DFT results

| Formula | Space group | Case | Theory | Result |
|---|---|---|---|---|
| V₃Ba₂O₉ | P2₁ | Hf_V (site 3 of 3), 1 out of 6 | r2SCAN | unit cell dimension a 8.273 Å; b lattice parameter 6.044 Å; lattice parameter c 9.367 Å; avg. dopant–NN distance 2.042 Å; ΔV/V (per-atom volumes) 2.262 % |
| Ti₂HfSb | P2₁/m | - | r2SCAN | unit cell dimension a 3.937 Å; b lattice parameter 3.941 Å; lattice parameter c 10.24 Å; theoretical density 8.434 g/cc; average nearest-neighbor distance ⟨dNN⟩ 2.840 Å; mean nearest-neighbour (NN) distance of antimony for a coordination number of 9 2.897 Å |
| PtCo₂Y₅ | Fmmm | Fe_Co, 1 out of 8 | PBEsol | unit cell dimension a 10.05 Å; b lattice parameter 9.964 Å; lattice parameter c 14.08 Å; avg. dopant–NN distance 2.171 Å; ΔV/V (per-atom volumes) 0.060 % |
| WNb₂Hf₂C₅ | R3m | - | r2SCAN | unit cell dimension a 3.195 Å; lattice parameter c 39.02 Å |
| FeAl3Si2 | Pbcn | - | r2SCAN | unit cell dimension a 6.026 Å; b lattice parameter 6.027 Å; lattice parameter c 9.394 Å |
| MoTi₂ZrN₂ | P2/m | - | r2SCAN | unit cell dimension a 4.873 Å; b lattice parameter 3.036 Å; lattice parameter c 10.54 Å |
| BiPt₂Se₃ | R3̄m | Pb_Bi, 1 out of 4 | r2SCAN+D3(BJ) | unit cell dimension a 7.426 Å; lattice parameter c 17.18 Å; average distance from the dopant site to its 3 nearest neighbors 2.917 Å; ΔV/V (per-atom volumes) -0.350 % |
| 2H delafossite cuprous aluminate | - | Pd_Cu, 1 out of 8 | r2SCAN | unit cell dimension a 2.841 Å; lattice parameter c 11.40 Å; average distance from the dopant site to its 2 nearest neighbors 1.995 Å; ΔV/V (per-atom volumes) 0.669 % |
| V₂Ag₂MgBaO₈ | P3̄ | Sn_V, 1 out of 6 | r2SCAN | unit cell dimension a 5.545 Å; lattice parameter c 7.222 Å; average distance from the dopant site to its 4 nearest neighbors 1.943 Å; ΔV/V (per-atom volumes) 1.399 % |
| Al₂HfSr₃O₉ | P3̄m1 | Ga_Al, Ga doping level: 25% | r2SCAN | unit cell dimension a 5.535 Å; lattice parameter c 6.819 Å; average distance from the dopant site to its 6 nearest neighbors 1.963 Å; ΔV/V (per-atom volumes) 1.414 % |
| Sc4RuAg | P4/mmm | - | r2SCAN | unit cell dimension a 3.245 Å; lattice parameter c 11.87 Å |
| PtB (platinum monoboride) | R3̄m | Pd_Pt, 1 out of 14 | r2SCAN | unit cell dimension a 3.067 Å; lattice parameter c 17.06 Å; average distance from the dopant site to its 4 nearest neighbors 2.146 Å; ΔV/V (per-atom volumes) -0.396 % |
| Al₆PAs₄Sb | Pm | Se_Sb, 1 out of 4 | r2SCAN | unit cell dimension a 6.993 Å; b lattice parameter 4.023 Å; lattice parameter c 9.880 Å; average distance from the dopant site to its 4 nearest neighbors 2.540 Å; ΔV/V (per-atom volumes) -1.314 % |
| ordered HfSe₀.₅Te₁.₅ | P3̄m1 | - | r2SCAN+D3(BJ) | unit cell dimension a 7.828 Å; lattice parameter c 6.708 Å |
| Mg2CuAs2O8 | P-1 | - | r2SCAN | unit cell dimension a 5.060 Å; b lattice parameter 5.334 Å; lattice parameter c 6.621 Å |
| Ir₃LuB₂ | P6/mmm | Sr_Lu, 1 out of 6 | r2SCAN | unit cell dimension a 5.459 Å; lattice parameter c 3.081 Å; average distance from the dopant site to its 20 nearest neighbors 3.160 Å; ΔV/V (per-atom volumes) 0.688 % |